Calculated properties

When H interstitial in an amorphous In-Hf mixed oxide (In:Hf = 5:1 by moles of metal) (model 2 (155 atoms/cell)) is calculated with HSE06 hybrid DFT (remark: a learned potential made the glass; the activation energy is too high, to judge by measurements on In-Ga-Zn oxides), the long-range migration barrier from the deepest site (charge +1) is 1.25 eV.